* amorphous InGaZnO4 generated with a cooling rate of 3 K/ps, In atom (bonded to 6 O; 2.64 Å from the defect) at interstitial H (charge +1; as a hydroxyl; nearest metals Zn at 2.4 Å, Zn at 2.4 Å, In at 2.6 Å, Zn at 2.7 Å and In at 2.9 Å): LAK on r2SCAN geometries (remark: such values missed their lab check, which had only other elements; a learned potential made the glass) C_Q (e²qQ/h) of ¹¹⁵In -161 MHz